Within ωB97X-D3(BJ), the gas-phase ligand-exchange reaction HfF4 + AlCl3 → HfClF3 + AlCl2F is found to have a reacting Hf-F bond length in reactant 1 of 1.90 angstrom, a BO_Mayer(Hf–F) of the reacting bond in reactant 1 of 0.98, a q_Hirshfeld(Hf) in the first reactant of 1.07 e, a second reactant's reacting Al–Cl bond length of 2.07 angstrom, a Mayer bond order of the second reactant's reacting aluminum–chlorine bond of 1.27 and a Hirshfeld charge on Al in the second reactant of 0.54 e.
Within optB88-vdW//rev-vdW-DF2, the (100) CuAl surface [C2/m] (outer planes as cut: Al/Al/Cu/AlCu at depths of 0.0/0.3/0.5/1.5 Å, axes: 12.1 × 4.1 × 6.9 Å) (remark: not checked against measurements) is found to have a workfunction of 4.44 eV.